First-principles data

## Ge2 Mo1 Si6 W3 (C2/m), neutral vacancy on the Si sublattice (next to 3 Ge, 2 Si and 5 W), 36-atom cell
DFT (r2SCAN) results
mean radial displacement of the defect's first coordination shell (positive outward): -0.028 Å
maximum host-atom displacement: 0.184 Å

## Sn1 Ti1 Zr1 (P4/nmm), Na-on-Zr substitution, 1 in 8
DFT (r2SCAN) results
DOS near EF (about ±0.4 eV): 0.912 states/eV per atom

## C6 Ge4 Si3 Sn3 (Cm)
DFT (r2SCAN) results
ΔHf: 0.49 eV atom⁻¹

## Mg4 Pt2 Y1 (P4₂/mnm), (001)-oriented surface, 11.1 Å film
vdW-DF results
workfunction: 3.31 eV

## Ag3 Ti2 (P4/nmm)
SevenNet-0 (machine-learned potential) results
wavenumber of the lowest-lying optical phonon at the Brillouin zone centre (negative if imaginary): 48.56 cm⁻¹

## Cd5 S3 Te2 (Imm2)
LMBJ results
calculated band gap: 1.49 eV
measured: CdS0.6Te0.4 (alloy): optical gap = 1.54 eV (film, direct allowed transition, Tauc plot)

## AcOBr (P4/nmm)
DD-r²SCANH results
calculated max. energy gap near EF: 6.483 eV
calculated E_LUMO − E_HOMO: 6.483 eV

## SnHgS2 (P-3m1)
AM05 results
remark: doubtful: it includes the strain energy of another functional's geometry
ΔHf: -0.17 eV atom⁻¹

## Au1 Br3 K1 (C2/m), (100)-oriented surface, 21.5 Å film
vdW-DF3-opt2 results
electron affinity χ: 5.12 eV

## InSn (P-6m2), Pb substituting for In, 1 in 18
r²SCAN+SOC results
remark: doubtful
DOS near EF (about ±0.4 eV): 0.462 states/eV per atom

## LaNb2Ni9 (C2/m)
DFT (PBEsol) results
DOS near EF (about ±0.4 eV): 1.130 states/eV per atom

## Al5 Ti6 W1 (Cmmm), (010)-oriented surface, 18.5 Å film
DFT (r2SCAN) results
workfunction: 4.38 eV